{"formula": "Co(cyclo[C(CHCH3)CHCHCHCH]) adsorbed on Al/Co-terminated CoAl(110)", "xc": "rev-vdW-DF2", "remark": "the program warned about an electronic state", "shortest bond from adsorbate Co to surface Co [angstrom]": 2.28, "minimum adsorbate–surface Co–Al distance [angstrom]": 2.33, "minimum adsorbate–surface C–Al distance [angstrom]": 2.43, "minimum adsorbate–surface C–Co distance [angstrom]": 2.07, "longest Co-C bond length in the adsorbate [angstrom]": 2.09, "longest C-C bond length in the adsorbate [angstrom]": 1.51}
{"formula": "Co(acac) adsorbed on Co(0001)", "case": "acac: acetylacetonate", "xc": "rev-vdW-DF2", "shortest bond from adsorbate Co to surface Co [angstrom]": 2.20, "minimum adsorbate–surface C–Co distance [angstrom]": 2.01, "minimum adsorbate–surface O–Co distance [angstrom]": 1.99, "longest C-C bond length in the adsorbate [angstrom]": 1.51, "longest C-O bond length in the adsorbate [angstrom]": 1.36, "length of the Co–O bond in the adsorbed state [angstrom]": 1.84}